DFT results

[r²SCAN+rVV10] SiMe3(NMe2) adsorbed on bare Cu(111), coverage 1.14 per nm², intact: closest bonding distance of adsorbate N to surface Cu = 2.32 Å, maximum change in Si–N bond length upon adsorption = 0.068 Å, maximum change in C–N bond length upon adsorption = 0.028 Å